First-principles data

ωB97X-D3(BJ) predicts that the gas-phase InCl3 + Al(CH3)3 ligand-exchange product complex before dissociation into In(CH3)Cl2 and Al(CH3)2Cl (S = 0) has a distance between the In and Cl atoms whose bond is broken in the reaction of 2.51 Å, a Mayer bond order of the reaction's scissile In–Cl bond of 0.48, a distance between the Al and C atoms whose bond is broken in the reaction of 4.38 Å, a Mayer bond order of the reaction's scissile Al–C bond of 0.00, an indium–carbon distance for the bond that the reaction forms of 2.11 Å and a Mayer bond index of the In-C bond that the reaction creates of 1.10. G₀W₀@r2SCAN + r2SCAN relaxation energies predicts that the point defect Ru_Zr in monoclinic ZrO2 (remark: less sure for a partly filled d or f shell; the host's gap may be too narrow; not converged with the cell's size; not checked against measurements) has a (−/2−) level relative to the valence band maximum of 4.18 eV. HSE06 + one-dimensional multiphonon theory gives the point defect Hg_Si in low quartz (SiO2) (N↑ − N↓ equivalent to 0 μB at q = 0 and 1 μB at q = -1, higher-lying local minimum at q = 0) (remark: a lower electronic state was found; other routes probably dominate; depends on where the coupling is taken; such values missed their lab check badly, and real capture can be far faster) a direct nonradiative multiphonon hole capture cross section at T = 300 K, initial charge state -1 of 7e-18 cm², a direct nonradiative multiphonon hole capture cross section at T = 150 K, initial charge state -1 of 8.6e-18 cm², a direct nonradiative multiphonon hole capture cross section at T = 450 K, initial charge state -1 of 8.6e-18 cm², a direct multiphonon hole capture coefficient at 300 K for the defect in charge state -1 of 4e-11 cm³/s and an activation energy of the hole capture cross section near 300 K for charge state -1 of 0.00 eV. r2SCAN+rVV10 predicts that a Co atom (bonded to H, 5 C and Co) of intact adsorbed dicobalt hexacarbonyl tert-butylacetylene on Ir(111), with a quarter layer of O in fcc hollows (2×2) (coverage 0.98 per nm²) (remark: at best metastable, as a reacted form is lower) has a Co-H bond distance of 1.65 Å, a d_min(Co–C) of 1.77 Å, a largest bonded Co–C distance of 2.13 Å, a Co-Co bond distance of 2.45 Å and a height z (z = 0 at the top heavy atom of the adsorbate-free surface) of 2.5 Å. DFT-HSE06 gives W on Ga's site with added H near the interface of amorphous Al2O3 on amorphous InGa3Zn2O8 (0.6 Å into the amorphous InGa3Zn2O8 from interface 1) (remark: one site in one model; the passivant doesn't stay bonded at the defect) a net spin magnetic moment in charge state +3 of 1 μ_B and a Hirshfeld spin on the main spin-bearing atom, W, q = +3 of 0.73 μ_B. transition-state theory with Eckart tunneling on CCSD(T)//ωB97X-D3(BJ) gives the gas-phase oxidative addition of NH3 to Ru(CO)3 to form RuH(NH2)(CO)3 (remark: the same calculation in ωB97M-V missed its lab check on rates; overstated, as the saddle lies below the reactants; may be far slower at low pressure; its basis overbinds saddles with such heavy atoms, so the barrier is probably too low) a decadic logarithm of the reaction rate constant in cm³ per molecule per second at 100 °C in the high-pressure limit of -9.5, a decadic logarithm of the reaction rate constant in cm³ per molecule per second at 200 °C in the high-pressure limit of -10.2, a decadic logarithm of the reaction rate constant in cm³ per molecule per second at 300 °C in the high-pressure limit of -10.8 and a decadic logarithm of the reaction rate constant in cm³ per molecule per second at 400 °C in the high-pressure limit of -11.2. DFT-r2SCAN predicts that interstitial He in 3C-SiC in F-43m (in the lowest form on its migration path) (remark: not checked against measurements) has a triply degenerate eigenvalue of the elastic dipole tensor (q = 0, > 0 for dilatation of the crystal) of 5.5 eV. rev-vdW-DF2 gives a bilayer of α-In2Se3-type Ga2Se3 (fourfold side down) sliding from AbBcA BcCaB to AbBcA CaAbC stacking (atomic planes listed from the bottom, A/B/C for anions and a/b/c for cations) (remark: not checked against measurements; rough, as the gap is nearly or fully closed) a change in the electrostatic potential offset (upper vacuum plateau minus lower) of -2.4 mV and an out-of-plane 2D switchable polarisation (magnitude of ΔPz/2) of 0.011 pC/m. DFT-r2SCAN predicts that a Zn atom (with a share of the trapped electrons; neighbours O at 1.98, 2.04 and 2.05 Å; nearest metal Ga at 2.38 Å; 3.55 Å from the defect) at interstitial H (charge -1; as a hydroxyl; nearest metals Zn at 2.4 Å, Ga at 2.5 Å, Zn at 2.5 Å, Zn at 2.5 Å and Ga at 3.0 Å) in Ga-Zn-O in the amorphous phase (Ga:Zn at. ratio 1:2) (remark: such values missed their lab check; a learned potential made the glass; metals trap two of the electrons, and in HSE06 such forms are almost never as stable as charge +1) has an electric quadrupole interaction constant C_Q(⁶⁷Zn) of -22.5 MHz and an asymmetry parameter η of the electric field gradient tensor of 0.65. LAK ΔSCF on r2SCAN geometries gives an O atom (bonded to 1 Al at 1.86 Å and 2 Hf at 2.07 to 2.09 Å; bonded to the added Al; 1.9 Å into the amorphous HfO2 from the electrode's outer plane) at Al on Ti's site (in the electrode's outer plane against the amorphous HfO2) in a stack of amorphous HfO2 and amorphous SiO2 between TiN(001) electrodes with 1.7 more O per nm² (remark: atoms' shifts narrowly missed their lab check; one small model of the interface) a XPS binding-energy shift of O 1s from the same atom's defect-free value of 0.29 eV. r2SCAN+rVV10 gives the reaction C2H5S* → C2H5* + S* at a full inhibitor layer of diethyl sulfide (bound by Et2S → C2H5S* + C2H5*; 2.7 per nm²) on clean W(110) (1.48 nm² supercell) a Bader atomic charge of the W atom taking part in the reaction, at the transition state of 0.29 e, a Bader atomic charge of the S atom taking part in the reaction, at the transition state of -0.78 e and a Bader atomic charge of the C atom taking part in the reaction, at the transition state of -0.20 e. RPBE//rev-vdW-DF2 predicts that CH2CHC(O)CHCHC adsorbed on Rh(211) (remark: the same calculation in rev-vdW-DF2 missed its lab check) has an E_f [CH4(g)/H2O(g)/H2(g) reference] of 7.84 eV. harmonic transition-state theory on RPBE//rev-vdW-DF2 predicts that Al(CH3)F2(ads) → Al(CH3)F(ads) + F(ads) on NiAl(110) with mixed Al/Ni termination has a base-10 logarithm of the forward reaction rate constant in s⁻¹ at 200 °C of 6.3, a base-10 logarithm of the forward reaction rate constant in s⁻¹ at 300 °C of 7.5, a base-10 logarithm of the forward reaction rate constant in s⁻¹ at 400 °C of 8.4, a log10(k_rev/s⁻¹) at 300 °C, per site at unit coverages of 11.8 and a common logarithm of the reaction probability per molecule striking the surface from the gas at 300 °C of -1.8. r2SCAN+rVV10 predicts that the reaction Si-CH3 + H2O → Si-OH + CH4 of one molecule with one Si-CH3 bond in Si30C10O55H30 model of organosilicate glass (SiCOH) with a methyl-to-silicon ratio of 1:3 (transition state for one representative 1.83 Å Si–C bond, attacked Si coordinated by 3 O and 1 C, leaving C by 3 H and 1 Si at 110°, 111° and 111° to that bond) (remark: the glass is a bond-switching model) has a partial charge of the attacked silicon from Bader analysis of 3.20 e, a QTAIM charge of the leaving C atom of -0.66 e, a Bader charge on the O atom of the molecule of -1.35 e and an AIM charge on the hydrogen atom being transferred of 0.44 e. DD-RSH-CAM gives interstitial Al in 2H-WS2 in P63/mmc a shortest Al–S separation, defect charge +2 of 2.42 Å. r2SCAN+rVV10 on rescaled rev-vdW-DF2 geometries gives outward migration of atomic hydrogen at the silicon-terminated (111) surface of CoSi2 (from the preferred subsurface site in the top 2.58 Å to the preferred adsorption site, at 2.0 H atoms per nm²) (remark: not checked against measurements; the thin clean slab is slightly more stable with its upper planes slid) a ZPE-uncorrected overall barrier of 0.14 eV. r2SCAN-D4/SMD//B3LYP-D4 predicts that the aqueous oxidation of the Si-Si bond of Si(SiH3)F2-SiH3 (a cluster model of silicon) by H2O2 with H3O⁺ (3 further explicit waters, etchant at 1 mol/L, its parts already together, multistep oxidation) (remark: this method missed its lab check) has a ΔG‡ at 25 °C (maximum rise in G from the reactants or any prior minimum) of 44.0 kJ/mol and a log10 of the Eyring rate constant per bond (s⁻¹) at 25 °C and 1 M preassociated etchant of 5.1. r2SCAN ΔSCF gives the O_i-Al_Si complex in β-Si3N4 in P63/m, No. 176 (charge -1, atom: N with 1 O at 1.51 Å, 2 Si at 1.74 Å and 1 Al at 1.95 Å, 1.5 Å from the defect) (remark: such values missed their lab check) a N 1s binding energy shift with respect to the corresponding site in the pristine bulk of 1.13 eV, a N 1s binding energy minus its site-averaged value in the defect-free lattice of 1.23 eV, an initial-state N 1s binding-energy shift with respect to the corresponding site in the pristine crystal of 1.13 eV and a final-state term of the N 1s CLS (referenced to the equivalent site in the defect-free bulk) of 0.00 eV. LAK on r2SCAN geometries gives an O atom (bonded to 2 In and 1 Ga; 2.77 Å from the defect) at interstitial H (charge -1; as H on metal; nearest metals Zn at 1.7 Å, Zn at 1.7 Å, In at 2.5 Å, Ga at 3.0 Å and Zn at 3.2 Å) in amorphous In-Ga-Zn oxide (In:Ga:Zn = 2:1:1) (remark: such values missed their lab check; a learned potential made the glass; usually not the lowest form at this charge) a ¹⁷O quadrupole coupling constant (C_Q) of 4.83 MHz. rev-vdW-DF2//r2SCAN+rVV10 predicts that pristine rutile TiO2(110) after substitution of 2 F for each of 0.9 O/nm² (1.15 nm² surface cell) (remark: a rebuilt layer, which a real surface needn't reach; sensitive to the slab's thickness) has a modification-induced vacuum level shift, measured against the potential deep inside the slab of 0.29 eV. DFT-r2SCAN predicts that Cu on Hf's site in monoclinic HfO2 in P21/c (in its lowest form at each charge) (remark: not checked against measurements) has a relaxation volume in charge state -3 with the Fermi level at the valence band maximum of 10.0 Å³, a V_rel (q = -3, EF = CBM) of 7.4 Å³, a linear strain dependence of the formation energy under in-plane biaxial tension on (001), defect charge -3, Fermi level pinned at the valence band edge of -197 meV/% and a strain coefficient of the formation energy for uniaxial stress along [100], tension positive, charge state q = -3, EF = VBM of -162 meV/%. PBEsol on r2SCAN+rVV10 geometries predicts that (Sc_Ga, O_N) defect pair at the 180° domain wall parallel to (10-10) in hexagonal wurtzite GaN (zigzag IDB* wall, defect with q = +1 at (0.333, 0.667, 0) + (-0.333, 0.333, 0) (non-polar parent cell, fractional), A_wall = 99 Å² per defect, flat-wall switching path) (remark: not checked against measurements; the path didn't fully converge; uncorrected for its images' field, which can attract the wall) has an overall energy barrier for the domain wall to pass the defect, easier direction of 3.576 eV and a ΔE_barrier for the DW to pass the defect, overall, harder direction of 3.591 eV. DFT-HSE06 predicts that an O atom (bonded to 3 Al at 1.73 to 1.89 Å; 2.9 Å from the defect's centre; 3.2 Å into the amorphous Al2O3 from the interface) at an O vacancy with added N (charge -1; 5.3 Å into the amorphous Al2O3 from the interface) in a stack of amorphous Al2O3 on amorphous In3GaZn2O8 (remark: one small model of the interface) has an O IAO charge (ground state) of -0.91 e. B3LYP-D4/C-PCM with no outer waters predicts that the dication [Hg(NH3)3(H2O)2]²⁺ in water (singlet, trigonal-bipyramidal structure) has a highest harmonic frequency of 3843 cm⁻¹.